Calculated properties

SevenNet-l3i5 (machine-learned potential) predicts that InAlP2 (Pmc21) has a volume of 23.6 Å³ per atom.
In the lab, bulk CuGaSe2 (chalcopyrite, I-42d) shows a band gap of 1.7 eV (direct). DFT (r2SCAN) predicts that a (110)-oriented chalcopyrite copper gallium diselenide surface (film 3.9 angstroms in thickness) has a calculated smallest direct gap of 2.339 eV.